triclinic Hg6S2TeSe3 (P1) by optB86b-vdW (remark: doubtful: it includes the strain energy of another functional's geometry) -> alloy formation enthalpy from the Cc parent compounds Hg3SSe2 and Hg3STe2 2.651 meV/atom